Simulation summary

When the (01-18) facet of CuBe3AlO5 (copper beryllium aluminum oxide) (No. 160) is calculated with DFT (PBEsol), the surface energy γ is 1.56 J/m2.
We ran DFT (r2SCAN) on NbPd3Te (niobium palladium telluride) (No. 59) and found that its ρ is 9.24 g cm⁻³, its energy above the convex hull of competing phases is 61 meV/atom, its cohesion energy is 4.60 eV per atom and its density of states at the Fermi energy is 0.44 per eV per atom.
We ran DFT (r2SCAN) on Tl2Ti2O5 (C2/m) and found that its computed E_gap is 2.72 eV.
We ran DFT (r2SCAN) on NiMoN2 (nickel molybdenum nitride) (No. 194) and found that its mean atomic volume is 9.4 Å³/atom.
When the (001) surface of NiCu11Ge4 (P21/m) is calculated with the study of adsorption in HSE06 (starting from r²SCAN's structures) (remark: on one of two sides that nearly tie), the HSE06 ΔE_ads(H) is -0.32 eV.
When Sr18Zn35Si3P34 (No. 156) is calculated with LAK, the ΔHf is -0.79 eV per atom.
We ran hybrid DFT (HSE06) on MgZnSi2N4 (No. 4) and found that its mean atomic volume is 10.4 Å³/atom.
When the (112) surface of PbLa7GaAl7O24 (P1) is calculated with DFT (r2SCAN), the surface energy γ is 1.46 J/m2.
We ran r²SCAN+rVV10 on MnIn31As31Se (No. 160) and found that its compression modulus is 60 GPa.
When RbAg2Te2 (rubidium silver telluride) (No. 11) is calculated with hybrid DFT (HSE06), the computed E_gap is 0.00 eV.
We ran r²SCAN+rVV10 on CsHf20HTe8 (No. 6) and found that its ρ is 9.47 g cm⁻³, its energy above the convex hull of competing phases is 43 meV/atom, its cohesion energy is 5.73 eV per atom and its density of states at the Fermi energy is 0.50 per eV per atom.
We ran r²SCAN+rVV10 on the (100) surface of CsPrBr4 (P4/nbm) (against: GaAs) (remark: about 1.3 eV less on a face of like energy; 4f levels left out) and found that its IE (semilocal DFT) is 7.47 eV and its semilocal EA is 4.43 eV.
We ran hybrid DFT (HSE06) on Zn3WN4 (zinc tungsten nitride) (No. 62) and found that its ΔHf is -0.26 eV per atom.
When Sr8Ca8Y7Ru8O45(BO3) (No. 1) is calculated with DFT (r2SCAN), the ρ is 5.05 g cm⁻³, the energy above the convex hull of competing phases is 48 meV/atom and the cohesion energy is 5.82 eV per atom.
We ran DFT (r2SCAN) on TiPt5Al intermetallic (No. 123) and found that its ρ is 16.02 g cm⁻³, its energy above the convex hull of competing phases is 20 meV/atom, its cohesion energy is 6.13 eV per atom and its density of states at the Fermi energy is 0.33 per eV per atom.
When Mg5Rh4Hg2 intermetallic (No. 139) is calculated with a learned potential, on a structure that the potential relaxed and DFT didn't, the MLIP-relaxed volume (no DFT relaxation) is 15.92 Å³/atom, the MLFF formation energy E_form of the MLFF-optimised structure without DFT re-optimisation is -0.409 eV per atom and the MLIP energy above competing phases (MLIP-relaxed structure, no DFT relaxation) is 25 meV/atom.
We ran DFT (r2SCAN) on Pa3AsN4 (No. 166) and found that its ΔHf is -1.91 eV per atom.
When chlorine on the sulfur site (Cl_S) in Ag4TiSnS6 (silver titanium tin sulfide) (No. 143) is calculated with derived from HSE06, and from a hydrogen-like model (on r²SCAN+rVV10's band mass), and from the study of a defect (r²SCAN+rVV10, against HSE06's band edges), the ionised-donor formation energy ΔEf at the CB minimum is 0.13 eV.
We ran DFT (r2SCAN) on LuHfTaN4 (lutetium hafnium tantalum nitride) (No. 14) and found that its shear modulus G is 123 GPa and its elastic modulus is 301 GPa.
We ran r²SCAN+rVV10 on the (10-14) facet of La2BiS (lanthanum bismuth sulfide) (No. 166) and found that its work function φ is 3.05 eV.
When CsK2Bi2ScO6 (No. 147) is calculated with DFT (r2SCAN), the shear modulus G is 27 GPa and the elastic modulus is 65 GPa.
When the (10-11) facet of AgTaO3 (silver tantalum oxide) (No. 167) is calculated with DFT (r2SCAN), the surface energy γ is 1.00 J/m2.
When CaTaN2 (P63/mmc) is calculated with DFT (r2SCAN), the mean atomic volume is 12.0 Å³/atom.
We ran DFT (r2SCAN) on Hg5Cd12GeSe6S12 (P1) and found that its ion-clamped dielectric constant (r²SCAN) is 6.74.